Calculated properties

## Ta_6 cluster on monolayer WS₂, minimum-energy surface-parallel geometry
r2SCAN+rVV10 results
remark: the flat form isn't level
minimum Ta–Ta distance within the cluster: 2.50 Å
shortest distance to a surface S atom: 2.34 Å
cluster net charge from Bader analysis: 2.70 e
net spin magnetization of the cluster by Hirshfeld partitioning: 0.4 μ_B
cluster–substrate binding energy excluding the relaxation of the detached cluster (positive = bound): 7.00 eV

## amorphous HfO₂ surface with an OH density of 6.7 nm⁻², reaction O-[C6H11]* + Hf(NMe2)4 → O-Hf(NMe2)3* + [C6H11]NMe2 (Hf(NMe2)4 = tetrakis(dimethylamido)hafnium) at a full inhibitor layer of 3-hexyne (bound by hexyne + H* → C6H11*; 2.5 per nm²), less one molecule per cell,, 1.19 nm² surface unit cell
r2SCAN+rVV10 results
remark: an unconfirmed saddle; one patch of a glass that a learned potential made
reacting C-N distance at the transition state: 1.48 Å
reacting Hf-O distance at the transition state: 2.04 Å
reacting C-O distance at the transition state: 1.83 Å
reacting Hf-N distance at the transition state: 2.41 Å

## gas-phase dissociation Sb(OMe)3⁺ → Sb(OMe)2 + OCH3⁺ (rearranged)
ωB97M-V//ωB97X-D3(BJ) results
remark: not checked against measurements
E_diss at 0 K: 1.23 eV

## bare (100) face of TiN, intact adsorbed SiHCl3, surface coverage 0.86 nm⁻²
r2SCAN on r2SCAN+rVV10 geometries results
remark: at best metastable, as a reacted form is lower
electron work function (EWF) with adsorbate: 3.49 eV

## the aqueous cleavage of the B-O bond of B(OH)2-OPO(OH)2 (a cluster model of borophosphosilicate glass) by acid hydrolysis with H3O⁺, 3 further explicit waters, etchant at 1 mol/L, associative path
PBE0-D3(BJ)/SMD//B3LYP-D4 results
remark: this method missed its lab check; in ωB97M-V/SMD it lies below a neighboring minimum, so is no barrier from that side; probably too high, as the hydronium must stay beside the bond
G(TS2) − G(separated reactants) for H transfer at 25 °C: 25.9 kJ/mol

## aqueous cleavage of the Si-O bond of SiF3-OSi(CH3)3 (a cluster model of a silylated oxide or low-k film) by F⁻, explicit solvation by 3 further H2O, 1 mol dm⁻³ etchant, by an associative mechanism
LC-ωPBE-D3(BJ)/SMD//B3LYP-D4 results
remark: this method missed its lab check
Gibbs free energy of the product complex relative to the separated reactants at 25 °C: -1.2 kJ/mol

## amorphous In-Ga oxide (In:Ga = 3:1), O atom (bonded to 1 In and 2 Ga; 3.22 Å from the defect) at an O vacancy holding one H (charge -1; as H on metal; the missing O was bonded to 3 In and 1 Ga; nearest metals Ga at 1.6 Å, In at 2.3 Å, In at 2.6 Å, In at 3.0 Å and In at 3.6 Å)
HSE06 on r2SCAN geometries results
remark: such values missed their lab check; a learned potential made the glass; it may ionize in a larger cell; metals trap two of the electrons, and in HSE06 such forms are almost never as stable as charge +1
¹⁷O QCC (C_Q): 6.07 MHz

## polar Pca2₁ ZrO₂ containing Y on 6.25% of cation sites together with compensating O-site vacancies on 1.56% of O sites, film orientation (111), biaxial strain 0%, one Zr₃₀Y₂O₆₃ SQS, switching path: uniform, polar ↔ spacer layer swap
LDA results
remark: not checked against measurements
polarization switching barrier: 29.5 meV per formula unit
energy of the switched state relative to the initial state, with the dopant sites unchanged: 17.3 meV per formula unit
c-axis spontaneous polarization, half the polarization change on switching: 49.9 μC cm⁻²

## 180° ferroelectric domain wall parallel to (010) in the polar orthorhombic (Pca2_1) phase of ZrO₂, with the tetragonal pattern reversed and the polar layers shifted by half a cell, strained across the polar axis by +1.5% along a and 0% along b
r2SCAN+rVV10 results
remark: not checked against measurements
domain wall formation energy (DWE): 266.4 mJ/m²
areal energy barrier for the whole domain wall to move by one step, oxygen not leaving its cation tetrahedron: 530.9 mJ/m²
change of P across the DW, with O remaining inside its cation tetrahedron: 101.4 μC cm⁻²
expansion normal to the domain wall: 5 pm

## gas-phase reaction PH2(NEtMe) → PH2(NHMe) + C2H4
transition-state theory on PBE0-D3(BJ) results
remark: not checked against measurements
log10 of the high-pressure-limit rate constant in s⁻¹ at 200 °C: -18.0
log10 of the high-pressure-limit rate constant in s⁻¹ at 300 °C: -12.6
log10 of the high-pressure-limit rate constant in s⁻¹ at 400 °C: -8.7

## HF-induced Si–H bond rupture in SiH₃-H in aqueous media, explicit solvation by 3 further H2O, 1 mol dm⁻³ etchant, by an associative mechanism
ωB97M-V/C-PCM//B3LYP-D4 results
remark: this method missed its lab check
Gibbs energy of activation at 25 °C taken as the largest increase from the reactants or any preceding minimum: 94.6 kJ/mol
lg(k/s⁻¹) per bond from Eyring theory at 25 °C and c(etchant) = 1 mol/L: -3.8

## a-InGaZnO₄ (low density, 5.53 g/cc), O atom (bonded to 2 In and 1 Ga; 2.77 Å from the defect) at an O vacancy holding one H (charge +1; as H on metal; the missing O was bonded to 1 In and 2 Ga; nearest metals Ga at 1.8 Å, Ga at 1.8 Å, In at 2.2 Å, Zn at 3.4 Å and In at 3.4 Å)
LAK on r2SCAN geometries results
remark: such values missed their lab check; a learned potential made the glass; the sign means little, as η is near 1
¹⁷O QCC (C_Q): -3.59 MHz

## cubic diamond (C), Wᵢ, uncharged
HSE06 (partly with r2SCAN force constants) + T-matrix and Boltzmann transport results
remark: the same calculation in r2SCAN missed its lab check; from a small supercell, whose images affect the defect strongly
defect concentration for a 10% reduction in lattice thermal conductivity at room temperature: 6.7e+17 per cm³
defect concentration for a 50% reduction in lattice thermal conductivity at room temperature: 1.1e+19 per cm³

## SiMe3Cl adsorbed on hydroxylated wurtzite ZnO(0001), with 5.6 bridging OH per nm², coverage 0.92 per nm², reacted: split into SiC3H9 (on O) and Cl (on Zn), 1 Si-Cl bond opened
HSE06-D3//r2SCAN+rVV10 results
remark: not checked against measurements; the slab has an unscreened polarization field; other products may be lower
reactive adsorption energy from the gas (negative if exothermic): -3.07 eV

## clean (100) surface of silicon with p(2×2) ordering of buckled dimers, surface Si atom (bonded to 3 Si, and to O of the adsorbate; 0.3 Å below the adsorbate-free surface's top heavy atom) beside reacted HCOOH (split into CHO2 (on Si) and H (on Si)), surface coverage 0.85 nm⁻²
PBEsol ΔSCF on r2SCAN+rVV10 geometries results
remark: other products may be lower
E_B(Si 2p3/2) (adsorbate-free surface E_vac = 0, calibrated to one experimental line): 105.19 eV
Si 2p3/2 core-level shift with respect to the substrate line: 0.85 eV

## tungsten silicide WSi₂ in I4/mmm, site-exchange disorder, S_LRO = 0.90, versus 1 for the ordered crystal and 0 for random site occupancy, static ions, orientational average
LDA + Kubo-Greenwood on PBEsol geometries results
remark: not checked against measurements; the true value may be far higher, owing to localization; the host has few or slow carriers, so it may be off severalfold; spin-orbit coupling, which is left out, would probably raise it
residual (zero-temperature) resistivity: 357 μΩ-cm